Computed values

[DFT-r2SCAN] Cs2N3Br (100) surface (P4/mbm), 6.3-Å-thick slab: electron affinity (EA) = 0.71 eV
[MACE-MPA-0 (machine-learned potential)] InGa2Al2Sb5 (Cm), Si_Ga defect (site 1 of 2), 1 out of 6: substitutional energy = 0.99 eV
[DFT-r2SCAN] TlCdF2Cl (P4mm), neutral H_i defect, pure-element reservoirs, 30-atom supercell (remark: doubtful: it includes the strain energy of another functional's geometry): ΔEf = 2.08 eV
[PET-MAD-S 1.6 (machine-learned potential)] Ba2Au3Zn4Ge (P-4m2), neutral Au-on-Zn antisite (site 1 of 3), 30-atom cell, from the pure elements: ΔEf = -0.05 eV
[HSE12s] Nb2B3 (001) surface (Cmcm), 7.8-Å-thick slab: electron work function = 4.13 eV
[DFT-r2SCAN] LaOBr (100) surface (P4/nmm), 12.3-Å-thick slab: VBM depth below vacuum = 5.88 eV
[DFT-HSE06] MgNi (P63/mmc), neutral Mg_Ni defect, 36-atom supercell: mean density of states in a window of roughly ±0.4 eV centred on EF = 0.427 states/eV per atom
[DFT-HSE06] SrBiF5 (110) surface (C2/c), 8.4-Å-thick slab: surface energy = 0.29 J m⁻²
[DFT (LDA)] Ca3Ir2Zn3 (001) surface (Cmcm), 7.4-Å-thick slab: mean density of states in a window of roughly ±0.2 eV centred on EF = 0.183 states/eV per atom
[BLYP] CaLaSi2 (Cmcm), (001) surface, 9.8 Å film: calculated energy band gap = 0.00 eV
[DFT-r2SCAN] Pb3Sn2Se4Te (R3m): calculated energy band gap = 0.39 eV
[DFT-HSE06] Ti3MoC4 (010) surface (C2/m), 6.1-Å-thick slab: calculated energy band gap = 0.00 eV
[DFT-r2SCAN] Ga7BIn4P8As4 (Fmm2): effective mass of electrons = 0.15 m₀
[AM05] Y3Pd2Al (110) surface (P4/mmm), 4.9-Å-thick slab: electron work function = 2.46 eV
[DFT-HSE06] B20 NiSi, Pd_Si defect, 1 out of 16: mean density of states in a window of roughly ±0.4 eV centred on EF = 0.211 states/eV per atom
[DFT-HSE06] Nb3WMo2 (010) surface (Cm), 4.8-Å-thick slab (remark: doubtful: it includes the strain energy of another functional's geometry): surface energy = 3.28 J m⁻²
[DFT-PBEsol] InCrO2 (11-20) surface (R-3m), 6.0-Å-thick slab: electron work function = 4.01 eV
[DFT-PBEsol] Rb3AuSn4 (100) surface (Pmmn), 10.6-Å-thick slab (remark: doubtful: the gap is so narrow that the bands may be crossed or inverted): calculated energy band gap = 0.08 eV
[DFT-HSE06] Mg2ScNbO6 (R3), S_O defect (site 1 of 2), 1 out of 24: calculated maximum gap around the Fermi energy = 4.051 eV, calculated E_gap (HOMO-LUMO) = 4.051 eV
[PBE0] MgPd3O6 (Cmmm), Au substituting for Pd (6-fold site), 1 in 12: calculated E_gap (HOMO-LUMO) = 1.630 eV, net spin magnetisation per cell = 1 μ_B, maximum local spin moment = 0.347 μ_B
[r²SCAN+rVV10] Pd5AuCu2 (I4/mmm), Pt_Cu defect, 1 out of 8: mean density of states in a window of roughly ±0.4 eV centred on EF = 0.906 states/eV per atom
[DFT-HSE06] MnCu4In (P63mc), neutral In_Cu defect (site 2 of 2), 36-atom supercell: mean density of states in a window of roughly ±0.4 eV centred on EF = 0.181 states/eV per atom, spin polarization near the Fermi level = 28.19 %, net spin magnetisation per cell = 27.47 μ_B, maximum local spin moment = 4.517 μ_B
[DFT-r2SCAN] CaRuAsF (100) surface (P4/nmm), 6.0-Å-thick slab: mean density of states in a window of roughly ±0.2 eV centred on EF = 0.483 states/eV per atom
[DFT-r2SCAN] BaGa (I4/mmm): average volume per atom = 32.1 Å^3/atom
[DFT-PBEsol] BaCa4Zn (P4/mmm), (110) surface, 10.8 Å film: surface energy = 0.48 J m⁻²
[DFT-r2SCAN] Sr3In4Ge2 (C2/m), (010) surface, 4.6 Å film: mean density of states in a window of roughly ±0.2 eV centred on EF = 0.767 states/eV per atom
[DFT-r2SCAN] BaAu3Ga2 (P6/mmm): average volume per atom = 21.8 Å^3/atom
[DFT-r2SCAN] Y2ZrRh3 (10-10) surface (P-3m1), 4.1-Å-thick slab: surface energy = 1.53 J m⁻²
[DFT-r2SCAN] CaIrGaAl (C2/m), (001) surface, 21.3 Å film: nearest-neighbor distance averaged over all atoms = 2.596 Å, film thickness (nucleus to nucleus) = 20.45 Å, shortest nearest-neighbor distance = 2.442 Å
[DFT-HSE06] beta-K2SO4-type Ba2SiO4, Ga_Si defect, 1 out of 4: calculated maximum gap around the Fermi energy = 4.660 eV, calculated E_gap (HOMO-LUMO) = 0.292 eV, net spin magnetisation per cell = 1 μ_B, maximum local spin moment = 0.447 μ_B
[rVV10] NdTe3 (Cmcm) (remark: doubtful): mean density of states in a window of roughly ±0.2 eV centred on EF = 0.481 states/eV per atom, spin polarization near the Fermi level = 42.30 %
[PBEsol+D3(BJ)] Mg2Ga (10-10) surface (P-62m), 9.4-Å-thick slab: electron work function = 3.41 eV